Crystal, System, Functional, Remark, Initial-state contribution to the In 1s binding energy shift from the average over In atoms in the defect-free film [eV], "In 1s binding energy shift in the initial-state approximation, relative to the same atom without the defect [eV]"
a-InGaZnO₄ (cooling rate 3 K/ps), "In atom (bonded to 6 O; 2.65 Å from the defect) at interstitial H (charge -1; as a hydroxyl; nearest metals In at 2.5 Å, In at 2.5 Å, In at 2.7 Å, Zn at 2.8 Å and Zn at 2.8 Å)", r2SCAN, "not checked against measurements; a learned potential made the glass; it may ionize in a larger cell; metals trap two of the electrons, and in HSE06 such forms are almost never as stable as charge +1; includes a lasting rearrangement of the glass; without the cell's charged background, about 0.2 eV higher per unit of positive charge; with the core hole its sign may differ", 0.12, -0.25
amorphous InGaZnO_x (In/Ga/Zn molar ratio 2/1/1), "In atom (bonded to 5 O; 3.51 Å from the defect) at an O vacancy (charge 0; the missing O was bonded to 2 In and 2 Zn; nearest metals Zn at 1.6 Å, In at 1.9 Å, In at 2.2 Å, Zn at 2.4 Å and In at 3.5 Å)", r2SCAN, not checked against measurements; a learned potential made the glass; with the core hole its sign may differ, 0.31, -0.03
amorphous InGaZnO_x (In/Ga/Zn molar ratio 4/2/3), "In atom (neighbours O at 2.05, 2.07, 2.13 and 2.14 Å; H at 2.00 Å; nearest metal In at 3.30 Å; 2.0 Å from the defect) at interstitial H (charge -1; as H on metal; nearest metals In at 2.0 Å, In at 2.0 Å, In at 2.3 Å, Zn at 3.0 Å and Zn at 3.0 Å)", r2SCAN, "not checked against measurements; a learned potential made the glass; usually not the lowest form at this charge; includes a lasting rearrangement of the glass; without the cell's charged background, about 0.2 eV higher per unit of positive charge; with the core hole its sign may differ", 0.01, -0.31
amorphous InGaZnO_x (In/Ga/Zn molar ratio 1/4/1), "In atom (bonded to 5 O; 2.70 Å from the defect) at interstitial H (charge -1; as H on metal; nearest metals Ga at 1.6 Å, Ga at 2.5 Å, In at 2.7 Å, Ga at 2.9 Å and Ga at 3.4 Å)", r2SCAN, "not checked against measurements; a learned potential made the glass; usually not the lowest form at this charge; without the cell's charged background, about 0.2 eV higher per unit of positive charge; with the core hole its sign may differ", -0.09, 0.22